DFT results

| Crystal | Space group | Case | Theory | Result |
|---|---|---|---|---|
| AgHgSI | P212121 | (010) face, 3.8 Å thick layer | PBEsol | valence band maximum below the vacuum level 5.5 eV |
| Sr2ZnAl3 | Cm | (010) face, 7.0 Å thick layer | r2SCAN | work function Φ 3.1 eV |